{"compound": "AuLaTe2", "space_group": "P-42_1m", "method": "r2SCAN+rVV10 shifted to the HSE06 gap", "ordinary-ray index of refraction at a wavelength of 589 nm": 4.17, "index of refraction along c at a wavelength of 589 nm": 3.81}